Compound & Space group & System & Theory & Result & measured \\
\hline
In$_{2}$MoO$_{8}$Te & Cmmm & - & HISS & theoretical smallest direct gap 1.645 eV; hole mass (harmonic mean over directions) 0.387 m_e & - \\
ordered ZnSe$_{0.4}$Te$_{0.6}$ (100) surface & Imm2 & d$_{slab}$ = 4.2 Å & HSE12+SOC & theoretical smallest direct gap 3.513 eV & - \\
Ca2PtO4 & Pbam & (100) surface, 8.6 Å film & HISS+SOC & theoretical smallest direct gap 2.113 eV & - \\
ordered Cd$_{0.2}$Zn$_{0.8}$Te (100) surface & I$\bar{4}$ & d$_{slab}$ = 14.6 Å & HSE06 & theoretical smallest direct gap 1.993 eV & - \\
HLaS$_{2}$ (100) surface & P2$_{1}$/m & d$_{slab}$ = 15.6 Å & BLYP & theoretical smallest direct gap 2.696 eV & - \\
Cd$_{4}$HgSeTe$_{4}$ & Imm2 & - & optB88-vdW & theoretical smallest direct gap 0.152 eV & - \\
CdHg4Se3Te2 & Imm2 & (100) surface, 6.7 Å film & HSEsol & theoretical smallest direct gap 1.182 eV & - \\
HgSSeZn (110) surface & P222$_{1}$ & d$_{slab}$ = 12.2 Å & HISS & theoretical smallest direct gap 2.280 eV & - \\
Al3B2As5 & Imm2 & (100) surface, 3.7 Å film & HISS & theoretical smallest direct gap 2.511 eV & - \\
W2RuSe4 & P-1 & (100) surface, 13.1 Å film & HSE06 & theoretical smallest direct gap 1.259 eV & - \\
Ge$_{5}$Sn (010) surface & P2$_{1}$/m & film thickness: 8.2 Å, termination: H & vdW-DF-cx & theoretical smallest direct gap 1.063 eV & - \\
LuMoO4Cl & P-1 & (010) surface, 11.9 Å film & HSE06 & theoretical smallest direct gap 4.191 eV & - \\
Li$_{2}$N$_{2}$Ti (11$\bar{2}$0) surface & P$\bar{3}$m1 & d$_{slab}$ = 4.6 Å & HSE12s & theoretical smallest direct gap 2.188 eV & - \\
InGa2As2Sb & I-4m2 & (100) surface, 10.5 Å film & HSE06 & theoretical smallest direct gap 1.064 eV & - \\
Li2TlAsI6 & R-3 & (10-10) surface, 8.3 Å film & HSE06 & theoretical smallest direct gap 2.204 eV & - \\
rhombohedral S$_{2}$W & - & nanosheet, 1L & TASK & theoretical smallest direct gap 2.067 eV & bulk S2W (3R, R3m): smallest direct gap = 2.06 eV (77 K, A exciton transition energy, exciton binding not added) \\